Ir5Ga3 [Cmmm, No. 65], on the lattice of Co5Ga3 by r²SCAN -> average nearest-neighbor distance ⟨d_NN⟩ 2.440 Å, Ir-site bond distance averaged over the first neighbor shell 2.587 Å
Hf6SnBi2 [P-62m, No. 189], +3% uniaxial strain along [0001], other dimensions held by r²SCAN -> average nearest-neighbor distance ⟨d_NN⟩ 2.919 Å, shortest Bi–neighbor distance in the first coordination shell 2.941 Å, longest Bi bond length in the first coordination shell 3.133 Å
AlNF [C2/m, No. 12], on the lattice of InNF by rVV10 -> average nearest-neighbor distance ⟨d_NN⟩ 1.670 Å, average nearest-neighbor distance at the 5-coordinate Al site 2.575 Å
Ti8NiHg3 [P4/mmm, No. 123], on the lattice of Ti8NiZn3 by r²SCAN -> average nearest-neighbor distance ⟨d_NN⟩ 2.706 Å, average nearest-neighbor distance at the 12-coordinate Hg site 2.885 Å
μ-Nb6Co7, +2% uniaxial strain along [0001], other dimensions held by PBEsol -> average nearest-neighbor distance ⟨d_NN⟩ 2.515 Å, shortest Nb–neighbor distance in the first coordination shell 2.621 Å, longest Nb bond length in the first coordination shell 3.105 Å
VCrB2 [Amm2, No. 38], on the lattice of TiVB2 by r²SCAN -> average nearest-neighbor distance ⟨d_NN⟩ 2.047 Å, average nearest-neighbor distance at the 7-coordinate Cr site 2.309 Å
Ge2N2O [Imm2, No. 44], +2% biaxial strain in the (100) plane, other dimensions held by PBEsol -> average nearest-neighbor distance ⟨d_NN⟩ 1.798 Å, shortest O–neighbor distance in the first coordination shell 1.773 Å, longest O bond length in the first coordination shell 1.773 Å
cubic WO3, +1.5% shear strain between [110] and [001] by HSE06 -> average nearest-neighbor distance ⟨d_NN⟩ 1.895 Å, shortest O–neighbor distance in the first coordination shell 1.895 Å, longest O bond length in the first coordination shell 1.895 Å